Computed values

r²SCAN+rVV10 shifted to the HSE06 gap predicts that C21H12OS2 (P2/c) has a principal refractive index at 589 nm (axis inclined 16° to c) of 1.65, an index of refraction along b at a wavelength of 589 nm of 2.21 and a refractive index at 589 nm in a direction 15° from the a axis of 2.60.
r²SCAN+rVV10 predicts that triclinic C9H12N4O (P-1) has an E_form of -0.12 eV/atom.
HSE06 predicts that rhombohedral SrCaNI (R3m) has a theoretical band gap of 3.12 eV.
r²SCAN+rVV10 shifted to the HSE06 gap predicts that OsSe2Br12 (C2/m) has an index of refraction along b at a wavelength of 589 nm of 2.76, a RI at 589 nm (along c) of 2.82 and a n(589 nm) for E ⊥ bc of 3.20.